rhombohedral ordered Al₀.₆Ga₀.₄As (R3m) / GGA-PBEsol (remark: without LO-TO splitting) / maximum zone-center phonon frequency (no LO-TO splitting) 378 1/cm
tetragonal As1 Ba1 Ru1 (P4/nmm), lattice fixed to that of BaRuP / AM05 (remark: without LO-TO splitting) / maximum zone-center phonon frequency (no LO-TO splitting) 284 1/cm
trigonal O1 Sc6 (P3̄1m), -4.5% [0001] uniaxial strain / SevenNet-l3i5 (machine-learned potential) (remark: without LO-TO splitting) / maximum zone-center phonon frequency (no LO-TO splitting) 440 1/cm
monoclinic Br2 Cd1 O2 Pb1 Sr1 (Cm), lattice fixed to that of BaPbCdO₂Br₂ / r²SCAN (remark: without LO-TO splitting) / maximum zone-center phonon frequency (no LO-TO splitting) 494 1/cm